DFT results

| formula | space group | functional | electron effective mass [m_0] |
|---|---|---|---|
| O9 Sr3 Y4 | R3, rhombohedral | DFT (PBEsol) | 0.43 |
| Zn2Cd2Se3Te | Pm | SCAN | 0.09 |
| Ga1 Li2 O4 Sc1 | P2/m, monoclinic | DFT-LDA | 0.51 |
| ordered Rb$_{0.8}$Li$_{0.2}$I | R$\bar{3}$m, rhombohedral | EV93 | 0.38 |